Simulation summary

TaMo2CN2 [P-6m2], (11-20) surface, 8.7 Å film by HSE06 => average DOS within approximately ±0.2 eV of the Fermi level 0.311 states/eV per atom
Sc$_2$Pd$_3$Au$_4$ (001) surface [C2/m, no. 12], film thickness 8.0 Å by MGGAC => average DOS within approximately ±0.2 eV of the Fermi level 0.404 states/eV per atom
VGa3 [I4/mmm] by LDA => average DOS within approximately ±0.2 eV of the Fermi level 0.262 states/eV per atom, average electron speed at the Fermi level 2.243 10⁵ m/s
CoPt$_2$ (001) surface [Cmcm, no. 63], film thickness 3.8 Å by LDA => average DOS within approximately ±0.2 eV of the Fermi level 1.753 states/eV per atom, spin polarisation near the Fermi level -52.46 %, largest atomic spin magnetic moment 1.998 μB
Ca$_3$Pt$_2$In$_3$ (10$\bar{1}$0) surface [P$\bar{6}$2m, no. 189], film thickness 19.1 Å by v2-sregTM (remark: doubtful) => average DOS within approximately ±0.2 eV of the Fermi level 0.565 states/eV per atom
Rh$_2$Pt$_3$ (110) surface [I4/mmm, no. 139], film thickness 3.9 Å by BEEF-vdW (remark: doubtful) => average DOS within approximately ±0.2 eV of the Fermi level 1.678 states/eV per atom
Nb$_3$W$_3$Mo$_2$ [Immm, no. 71] by HSE06 => average DOS within approximately ±0.2 eV of the Fermi level 0.402 states/eV per atom
V$_2$PtSi$_2$ [P4/mbm, no. 127] by HSE06 => average DOS within approximately ±0.2 eV of the Fermi level 0.549 states/eV per atom
CoSn$_4$ (010) surface [Ccce, no. 68], film thickness 11.5 Å by LDA (remark: doubtful) => average DOS within approximately ±0.2 eV of the Fermi level 0.489 states/eV per atom
AgCu4Zn5 [P4/mmm] by HSE06 => average DOS within approximately ±0.2 eV of the Fermi level 0.212 states/eV per atom
V6Ga2C [I4/mmm], (101) surface, 4.4 Å film by PBEsol => average DOS within approximately ±0.2 eV of the Fermi level 1.297 states/eV per atom
Hf$_2$Nb$_2$Zn (110) surface [I4/mmm, no. 139], film thickness 7.0 Å by r²SCAN => average DOS within approximately ±0.2 eV of the Fermi level 0.980 states/eV per atom
TaW$_3$ [Immm, no. 71] by WC => average DOS within approximately ±0.2 eV of the Fermi level 0.378 states/eV per atom, average electron speed at the Fermi level 7.772 10⁵ m/s
BaNi3 [R-3m] by r2SCAN+rVV10 => average DOS within approximately ±0.2 eV of the Fermi level 0.846 states/eV per atom, average electron speed at the Fermi level 3.042 10⁵ m/s
Sc$_3$AgAl$_3$Ge$_2$ (10$\bar{1}$0) surface [P$\bar{6}$2m, no. 189], film thickness 11.7 Å by HSE06 => average DOS within approximately ±0.2 eV of the Fermi level 0.403 states/eV per atom
ReMo2WSe8 [Pm], 2D slab, 2 layers by rVV10 => average DOS within approximately ±0.2 eV of the Fermi level 0.586 states/eV per atom